compound; case; method; remark; average W-O back-bond ICOHP before surface modification (bonds that stay intact, surface W that receives 1 added F) [eV]; bond-averaged ICOHP for intact back bonds from surface W with 1 added F to neighboring O, after modification [eV]
initially bare WO3(001) (monoclinic phase) + 3.7 HF/nm² adsorbed; periodic surface cell, 1.08 nm² in area; r2SCAN+rVV10; from a provisional projection; -6.62; -6.97